First-principles data

With binary-encounter-Bethe (BEB) theory on Hartree-Fock orbitals with an ωB97M-V threshold, we obtain for gaseous Pt(PF3)3 (name: tris(trifluorophosphine)platinum) (remark: not checked against measurements; Hartree-Fock's electronic state may differ from DFT's) a total electron-impact ionization cross section at 10 eV of 0.0767 Å², a total electron-impact ionization cross section at 12 eV of 0.575 Å², a total electron-impact ionization cross section at 15 eV of 1.67 Å², a total electron-impact ionization cross section at 20 eV of 3.72 Å², a total electron-impact ionization cross section at 30 eV of 9.51 Å² and a total electron-impact ionization cross section at 50 eV of 16.1 Å².

With binary-encounter-Bethe (BEB) theory on Hartree-Fock orbitals with an ωB97M-V threshold, we obtain for gaseous CBr2I2 (name: dibromodiiodomethane) (remark: not checked against measurements) a total electron-impact ionization cross section at 10 eV of 0.163 Å², a total electron-impact ionization cross section at 12 eV of 1.56 Å², a total electron-impact ionization cross section at 15 eV of 4.88 Å², a total electron-impact ionization cross section at 20 eV of 9.84 Å², a total electron-impact ionization cross section at 30 eV of 15.6 Å² and a total electron-impact ionization cross section at 50 eV of 19.2 Å².

Calculations on gaseous Pt(O2CH) (name: (formato)platinum) with binary-encounter-Bethe (BEB) theory on Hartree-Fock orbitals with an ωB97M-V threshold (remark: not checked against measurements; its ionization threshold is unsure; Hartree-Fock's electronic state may differ from DFT's) yield a total electron-impact ionization cross section at 10 eV of 0.0444 Å², a total electron-impact ionization cross section at 12 eV of 0.378 Å², a total electron-impact ionization cross section at 15 eV of 1.57 Å², a total electron-impact ionization cross section at 20 eV of 3.71 Å², a total electron-impact ionization cross section at 30 eV of 6.95 Å² and a total electron-impact ionization cross section at 50 eV of 9.81 Å².

With binary-encounter-Bethe (BEB) theory on Hartree-Fock orbitals with an ωB97M-V threshold, we obtain for gaseous SnOBr2 (name: dibromooxotin) (remark: not checked against measurements) a total electron-impact ionization cross section at 10 eV of 0.00935 Å², a total electron-impact ionization cross section at 12 eV of 0.226 Å², a total electron-impact ionization cross section at 15 eV of 1.83 Å², a total electron-impact ionization cross section at 20 eV of 4.92 Å², a total electron-impact ionization cross section at 30 eV of 8.76 Å² and a total electron-impact ionization cross section at 50 eV of 11.7 Å².

With binary-encounter-Bethe (BEB) theory on Hartree-Fock orbitals with an ωB97M-V threshold, we obtain for gaseous Nb(NtBu)Cl2 (name: (tert-butylimido)dichloroniobium) (remark: not checked against measurements; Hartree-Fock's electronic state may differ from DFT's) a total electron-impact ionization cross section at 10 eV of 0.200 Å², a total electron-impact ionization cross section at 12 eV of 0.583 Å², a total electron-impact ionization cross section at 15 eV of 2.57 Å², a total electron-impact ionization cross section at 20 eV of 7.72 Å², a total electron-impact ionization cross section at 30 eV of 14.9 Å² and a total electron-impact ionization cross section at 50 eV of 20.9 Å².

Calculations on gaseous InH2Et (name: ethyldihydridoindium) with binary-encounter-Bethe (BEB) theory on Hartree-Fock orbitals with an ωB97M-V threshold (remark: not checked against measurements) yield a total electron-impact ionization cross section at 10 eV of 0.124 Å², a total electron-impact ionization cross section at 12 eV of 0.655 Å², a total electron-impact ionization cross section at 15 eV of 1.79 Å², a total electron-impact ionization cross section at 20 eV of 4.21 Å², a total electron-impact ionization cross section at 30 eV of 7.41 Å² and a total electron-impact ionization cross section at 50 eV of 10.1 Å².

With binary-encounter-Bethe (BEB) theory on Hartree-Fock orbitals with an ωB97M-V threshold, we obtain for gaseous TaOI2 (name: diiodooxotantalum) (remark: not checked against measurements; Hartree-Fock's electronic state may differ from DFT's) a total electron-impact ionization cross section at 10 eV of 0.135 Å², a total electron-impact ionization cross section at 12 eV of 0.921 Å², a total electron-impact ionization cross section at 15 eV of 3.51 Å², a total electron-impact ionization cross section at 20 eV of 7.46 Å², a total electron-impact ionization cross section at 30 eV of 11.9 Å² and a total electron-impact ionization cross section at 50 eV of 14.7 Å².

With binary-encounter-Bethe (BEB) theory on Hartree-Fock orbitals with an ωB97M-V threshold, we obtain for gaseous GaH(OH) (name: hydrido(hydroxo)gallium) (remark: not checked against measurements) a total electron-impact ionization cross section at 10 eV of 0.210 Å², a total electron-impact ionization cross section at 12 eV of 0.444 Å², a total electron-impact ionization cross section at 15 eV of 0.985 Å², a total electron-impact ionization cross section at 20 eV of 2.09 Å², a total electron-impact ionization cross section at 30 eV of 3.59 Å² and a total electron-impact ionization cross section at 50 eV of 4.87 Å².